Calculated properties

Task: estimate the LDA result for antiperovskite Lu3AlC.
Answer: formation enthalpy -0.47 eV/atom

Task: estimate the PBEsol result for Nb3Co3Pt2 (Pmm2).
Answer: density of states N(E) averaged over approximately EF ± 0.2 eV 1.010 states/eV per atom, near-EF spin polarization -22.07 % and max. atomic spin moment ms 1.465 μ_B

Task: estimate the SevenNet-l3i5 (machine-learned potential) result for PdFe4 (C2/m).
Answer: Voigt–Reuss–Hill shear modulus 36.96 GPa, polycrystalline Young's modulus (Hill) 103.9 GPa, Poisson's ratio νH in the Hill approximation 0.406, longitudinal sound speed in the polycrystalline material 5.187 km/s, aggregate shear-wave velocity VS 2.065 km/s and ΘD (elastic) 299.1 K

Task: estimate the r2SCAN result for Pb4CdS3Se2 (I4mm).
Answer: atomic volume 26.7 Å^3/atom

Task: estimate the PBEsol result for Ba3InO (Pm-3m).
Answer: atomic volume 31.8 Å^3/atom

Task: estimate the PBEsol result for Mg4Mo3WN8 (Imm2) (-3% biaxial strain in the (001) plane).
Answer: calculated Eg (direct) 1.365 eV

Q: What does PET-OMAD-S (machine-learned potential) give for AgHSe (Cc)?
A: The softest optical mode frequency at q = 0 (negative if unstable) is 51.41 cm-1.

Q: What does HSE12s give for B2 CoFe (Pm-3m) (+1.6% strain along the [001] axis, no transverse cell relaxation)?
A: The calculated energy gap is 0.00 eV.
In the lab, unstrained CoFe (phase not stated) shows a band gap of 0 eV (metallic, no gap).